Simulation summary

Within MACE-MPA-0 (machine-learned potential), Be₃Cd₂Se₅ (space group I4̄m2, tetragonal) is found to have a C44 of 30.50 GPa, a ν_H of 0.307, a longitudinal wave velocity of the polycrystalline aggregate of 4.435 km/s, a polycrystalline shear wave velocity of 2.342 km/s and a Debye temperature (elastic) of 278.8 K.
Pt₉Nb₂Mg (space group P4/mmm, tetragonal) was studied in SevenNet-l3i5 (machine-learned potential), where its C44 equals 63.65 GPa, its ν_H equals 0.373, its longitudinal wave velocity of the polycrystalline aggregate equals 4.099 km/s, its polycrystalline shear wave velocity equals 1.843 km/s and its Debye temperature (elastic) equals 245.3 K.